Calculated properties

| compound | symmetry | theory | remark | result |
|---|---|---|---|---|
| magnesium titanium oxide Mg₃Ti₃O₈ | C2/m | r2SCAN+U | - | bulk modulus 161 GPa |
| L12 Ni₃Pt | - | r2SCAN | - | density 12.97 g/cm³; energy above competing phases -10 meV/atom; cohesive energy 4.98 eV/atom; states at Fermi level 1.28 per eV per atom |
| Ca3RuO5 | P-1 | r2SCAN | the magnetic order is undecided | largest atomic moment 1.10 μB; magnetisation 0.20 T; size of the spin polarisation at Fermi level 100 %; lead of parallel spins over the best other order 0.0 meV per magnetic atom |
| lanthanum niobium sulfide LaNbS₄ | Fmm2 | r2SCAN+rVV10 | - | energy of formation -1.43 eV/atom |
| titanium manganese aluminum hydride Ti₄Mn₄AlH₂ | Cmcm | r2SCAN | the magnetic order is undecided | net moment 0.65 μB/atom |
| Au₂SbI | Pmmn | r2SCAN+rVV10 | - | energy of formation 0.03 eV/atom |
| palladium gallium oxide PdGa₄O₈ | C2/m | r2SCAN | - | density 5.87 g/cm³; cohesive energy 4.64 eV/atom |
| half-Heusler ScPdBi | - | r2SCAN | - | net moment 0.00 μB/atom |